First-principles data

r2SCAN+rVV10 predicts that the ligand transfer Cl* + Si(CH3)3(NMe2) → NMe2* + SiCl(CH3)3, which hands NMe2 to a top Hf atom (originally bonded to 4 O and 3 Cl) on chlorinated monoclinic HfO2(-111), with 9.2 Cl per nm² (1.31 nm² cell) (remark: not checked against measurements; includes the strain of a crowded layer) has an adsorption energy before reaction (negative if bound) of -0.49 eV and a reaction energy (from the separated reactants to the separated products, in the surface's lowest form found) of 0.77 eV.